Calculated properties

crystal  system  method  remark  barrier to migrate 10 Å from its lowest site [eV]
interstitial Rh in Si-rich a-SiN:H (13 at.% H)  charge state 0, averaged over cells  HSE06 on r2SCAN geometries  not checked against measurements; the glass is a bond-switching model  2.61